formula, case, functional, remark, "core-level Cu 2p3/2 binding energy (from the Fermi level, calibrated to one measured line) [eV]", core-level Cu 2p3/2 binding-energy shift (relative to the substrate's own line) [eV]
clean (111) surface of copper, "surface Cu atom (bonded to 9 Cu, and to Si of the adsorbate; level with the adsorbate-free surface's top heavy atom; one of 2 alike) beside the adsorbed product of the step SiH3(NiPr2) → SiH3* + NiPr2*, areal coverage of 1.14 per square nanometer", RPBE ΔSCF on r2SCAN+rVV10 geometries, "its lab check passed, but had no case like this; the product may have lower forms", 932.87, 0.06